DFT results

According to DFT (LDA), a neutral B vacancy (site 2 of 3) in InB3N4 in P3m1 (32-atom cell, from the pure elements) (remark: doubtful: it includes the strain energy of another functional's geometry) has an E$_{form}$ of 6.30 eV.

At the TM level, neutral H$_\text{i}$ in BaRhO$_6$I in P312, trigonal (27-atom cell, chemical potentials of the pure elements) (remark: doubtful: it includes the strain energy of another functional's geometry) shows an E$_{form}$ of 0.28 eV.

According to DFT (PBEsol), neutral V$_\text{Rb}$ (site 2 of 3) in Rb$_3$KCu$_2$P$_2$ in Pm, monoclinic (32-atom cell, chemical potentials of the pure elements) has an E$_{form}$ of 0.94 eV.

At the MACE-MPA-0 (machine-learned potential) level, neutral N$_\text{i}$ in Ca$_3$LaSn$_{12}$ in P4/mmm, tetragonal (32-atom cell, chemical potentials of the pure elements) shows an E$_{form}$ of 0.84 eV.

At the hybrid DFT (HSE06) level, neutral V$_\text{Cd}$ in a sheet of CdI$_2$ (cadmium iodide) (36-site supercell, μ_I at the I-rich limit) (remark: doubtful: it includes the strain energy of another functional's geometry) shows an E$_{form}$ of 2.14 eV.

At the BEEF-vdW level, neutral Sb$_\text{As}$ in Ga$_4$P$_2$AsSb in Pm, monoclinic (32-atom cell, chemical potentials of the pure elements) shows an E$_{form}$ of 0.60 eV.

At the rVV10 level, a neutral As vacancy (next to 3 Ga and 1 In) in InGa3As3Sb in Pm (32-atom cell, from the pure elements) (remark: doubtful: it includes the strain energy of another functional's geometry) shows an E$_{form}$ of 1.95 eV.

At the r²SCAN+SOC level, neutral V$_\text{La}$ (15-fold site) in La$_2$AlSi in Pmc2$_1$, orthorhombic (32-atom cell, chemical potentials of the pure elements) (remark: doubtful: it includes the strain energy of another functional's geometry) shows an E$_{form}$ of 2.95 eV.

According to DFT (PBEsol), a neutral Cu-on-Co antisite in TaCo4Cu in F-43m (24-atom cell, from the pure elements) has an E$_{form}$ of 0.34 eV.

At the rVV10 level, neutral V$_\text{S}$ (site 2 of 4) in Hf$_2$TaS$_4$Se$_2$ in P3m1, trigonal (36-atom cell, chemical potentials of the pure elements) shows an E$_{form}$ of 2.93 eV.

At the DFT (r2SCAN) level, neutral V$_\text{Pd}$ (7-fold site) in Pd$_2$Te$_3$ in P$\bar{3}$m1, trigonal (30-site supercell, μ_Te at the Te-rich limit) shows an E$_{form}$ of 0.29 eV.

According to DFT (PBEsol), a neutral Ag vacancy in KAgCl3 in C2/c (30-atom cell, from the pure elements) (remark: doubtful) has an E$_{form}$ of 2.15 eV.

At the BLYP level, neutral Ga$_\text{i}$ in In$_2$GaN$_3$ in C222$_1$, orthorhombic (24-atom cell, chemical potentials of the pure elements) (remark: doubtful: it includes the strain energy of another functional's geometry) shows an E$_{form}$ of 7.06 eV.

At the DFT (PBEsol) level, neutral V$_\text{Yb}$ in Yb$_4$Rh$_7$As$_6$ in Im$\bar{3}$m, cubic (34-atom cell, chemical potentials of the pure elements) (remark: doubtful) shows an E$_{form}$ of 3.31 eV.

At the MS-B86bl level, neutral V$_\text{Ir}$ in K$_2$CuIrH$_6$ in P$\bar{3}$m1, trigonal (60-atom cell, chemical potentials of the pure elements) (remark: doubtful: it includes the strain energy of another functional's geometry) shows an E$_{form}$ of 4.82 eV.

According to PET-OMat-S (machine-learned potential), a neutral Ge interstitial in Y8Ge3PS4 in R-3m (32-atom cell, from the pure elements) has an E$_{form}$ of 2.08 eV.

At the r²SCAN+D3(BJ)-ATM level, neutral V$_\text{S}$ in SrCaSSe in R3m, rhombohedral (28-atom cell, chemical potentials of the pure elements) shows an E$_{form}$ of 5.60 eV.

At the hybrid DFT (HSE06) level, neutral V$_\text{Li}$ (site 2 of 3) in Li$_3$LaAt$_6$ in C2, monoclinic (30-atom cell, chemical potentials of the pure elements) (remark: doubtful: it includes the strain energy of another functional's geometry) shows an E$_{form}$ of 3.43 eV.

At the r²SCAN+rVV10 level, neutral V$_\text{Se}$ (site 1 of 4) in W$_3$SnS$_4$Se$_4$ in Pm, monoclinic (24-atom cell, chemical potentials of the pure elements) shows an E$_{form}$ of 0.91 eV.

According to DFT (PBEsol), neutral Rh$_\text{Sn}$ in RhPtPdSn in Pmmm, orthorhombic (32-atom cell, chemical potentials of the pure elements) has an E$_{form}$ of 2.51 eV.

According to PET-OMat-S (machine-learned potential), neutral V$_\text{Rh}$ in Zr$_5$Rh$_2$Pt in Fmmm, orthorhombic (32-atom cell, chemical potentials of the pure elements) has an E$_{form}$ of 2.13 eV.

At the hybrid DFT (HSE06) level, neutral V$_\text{Ta}$ in TaNb$_2$N$_3$ in Imm2, orthorhombic (24-atom cell, chemical potentials of the pure elements) (remark: doubtful: it includes the strain energy of another functional's geometry) shows an E$_{form}$ of 4.78 eV.

According to MACE-MPA-0 (machine-learned potential), a neutral Pt vacancy (site 4 of 4) in Y2Pt9Ag in P4/mmm (24-atom cell, from the pure elements) has an E$_{form}$ of 1.01 eV.

According to rev-vdW-DF2, neutral C$_\text{i}$ in Sc$_2$AuAl$_3$ in R$\bar{3}$m, rhombohedral (24-atom cell, chemical potentials of the pure elements) (remark: doubtful: it includes the strain energy of another functional's geometry) has an E$_{form}$ of 1.19 eV.